Calculated properties

## CHC adsorbed on Ru(0001) precovered with 5.9 N per nm², 1.02 nm² cell
rev-vdW-DF2 results
remark: this method missed its lab check on clean surfaces
E_form using CH₄ gas and H₂ gas as references: 2.69 eV
E_ads − E_ads(clean surface), positive if weaker: 0.86 eV

## dissociation of gas-phase InH₂(OH₂) on electron capture into neutral H and a loose fragment complex of overall formula InH(OH₂)⁻
PBE0-D3(BJ)//ωB97X-D3(BJ) results
remark: not checked against measurements
thermochemical threshold at 0 K: 0.93 eV

## polar orthorhombic (Pca21) ZrO2 with Mg on 3.12% of the cation sites and compensating vacancies on 1.56% of the O sites, (111) film at +2% biaxial strain, one quasi-random Zr31MgO63 cell
r2SCAN+rVV10 results
average transverse effective charge Z*T of Mg: 2.28 e
average transverse effective charge Z*T of Zr: 5.34 e
average transverse effective charge Z*T of O: -2.66 e

## amorphous 3:2:1 indium-gallium-zinc oxide, In atom (bonded to 6 O; 3.52 Å from the defect) at interstitial H (charge -1; as a hydroxyl; nearest metals Ga at 2.4 Å, Zn at 2.6 Å, In at 2.7 Å, Ga at 2.8 Å and In at 2.9 Å)
r2SCAN results
remark: not checked against measurements; a learned potential made the glass; it may ionize in a larger cell; metals trap two of the electrons, and in HSE06 such forms are almost never as stable as charge +1; without the cell's charged background, about 0.2 eV higher per unit of positive charge; with the core hole its sign may differ
initial-state In 1s core-level binding energy shift relative to the In average in the defect-free film: 0.10 eV
initial-state ΔBE(In 1s) vs. the same atom without the defect: 0.02 eV

## Mo(110), with half a layer of O in threefold hollows (2×1), Si atom (in Cl4Si2; bonded to 2 Cl and Si, and to O of the surface; one of 2 alike) of reacted Si2Cl6 (split into Cl4Si2 (on O) and 2 × Cl (on Mo)), coverage 0.89 per nm²
r2SCAN on r2SCAN+rVV10 geometries results
remark: other products may be lower
atoms-in-molecules (AIM) charge on Si in the ground state: 2.28 e
Bader atomic charge q(Si) in the core-hole final state, hole charge counted: 1.55 e
Bader electrons gained by the adsorbate upon core-hole creation (overestimates the charge transfer): 0.69

## low-density amorphous InGaZnO₄ (5.53 g/cm³), O atom (bonded to 2 Ga and 1 Zn at 1.86 to 2.00 Å), quenched sample no. 2, free of defects
r2SCAN with semicore states results
remark: such values missed their lab check; a learned potential made the glass
¹⁷O quadrupolar coupling constant C_Q: 4.28 MHz

## gas-phase negative ion formation via e⁻ + ZrH₂Cl₂ → ZrHCl₂⁻ + H
r2SCAN-D4//ωB97X-D3(BJ) results
remark: not checked against measurements; a ground state's spin is unsure
thermochemical threshold at 0 K: 1.59 eV

## gas-phase oxidative addition of HCl to Ru(CO)₄ to form RuHCl(CO)₄
transition-state theory with Eckart tunneling on CCSD(T)//ωB97X-D3(BJ) results
remark: the same calculation in ωB97M-V missed its lab check on rates; part of the path wasn't followed, so the barrier may be higher; overstated, as the saddle lies below the reactants; may be far slower at low pressure; its basis overbinds saddles with such heavy atoms, so the barrier is probably too low
log10 k at 100 °C (high-pressure limit, k in cm³ molecule⁻¹ s⁻¹): -12.0
log10 k at 200 °C (high-pressure limit, k in cm³ molecule⁻¹ s⁻¹): -12.3
log10 k at 300 °C (high-pressure limit, k in cm³ molecule⁻¹ s⁻¹): -12.4
log10 k at 400 °C (high-pressure limit, k in cm³ molecule⁻¹ s⁻¹): -12.5

## Si-terminated IrSi(011) surface with adsorbed I atoms (lattice axes b < a < c), 1.57 nm² surface supercell
r2SCAN+rVV10//rev-vdW-DF2 results
remark: not checked against measurements
E_f per adsorbate at 0.6 nm⁻² (average, referenced to I2(g)): -1.62 eV
E_f per adsorbate at 2.5 nm⁻² (average, referenced to I2(g)): -1.61 eV
E_f per adsorbate at 3.8 nm⁻² (average, referenced to I2(g)): -1.61 eV
E_f per adsorbate at 5.1 nm⁻² (average, referenced to I2(g)): -1.61 eV
E_f per adsorbate at 6.4 nm⁻² (average, referenced to I2(g)): -1.51 eV
E_f per adsorbate at 7.6 nm⁻² (average, referenced to I2(g)): -1.44 eV

## elementary step Co(CO)₃(NO)* + * → Co(CO)₃* + NO* on Si-terminated CoSi₂(111)
r2SCAN+rVV10//rev-vdW-DF2 results
remark: the same calculation in rev-vdW-DF2 missed its lab check; the path may rise further; only an estimate, as no saddle converged
activation energy from the adsorbed reactant: 0.41 eV
apparent activation energy relative to the gas-phase reactant: -0.05 eV

## isolated system of one neutral lithium atom and one neutral yttrium atom, lowest-energy state found, zero impact parameter, as a function of c.m. collision energy
scalar-relativistic LDA results
remark: not checked against measurements
minimum interatomic separation R_min in a collision at 1000 eV: 0.3063 angstrom
minimum interatomic separation R_min in a collision at 3000 eV: 0.1763 angstrom

## amorphous SiO₂ with 4.1 OH/nm², reaction O-H* + WCl5 → O-WCl4* + HCl at a full inhibitor layer of bis(dimethylamino)dimethylsilane (bound by SiMe2(NMe2)2 + H* → SiC4H12N* + C2H7N; 2.1 per nm²), 1.45 nm² surface unit cell, gas-phase pressure of 10 Pa
transition-state theory on r2SCAN+rVV10 results
remark: not checked against measurements; an unconfirmed saddle; one patch of a glass that a learned potential made; the slab has a lower form; with estimated vibrations
log10 of the net rate per site in s⁻¹ at 250 °C, ignoring competing reactions: -1.1
log10 of the net rate per site in s⁻¹ at 400 °C, ignoring competing reactions: -0.9
log10 of the net rate per site in s⁻¹ at 550 °C, ignoring competing reactions: -0.7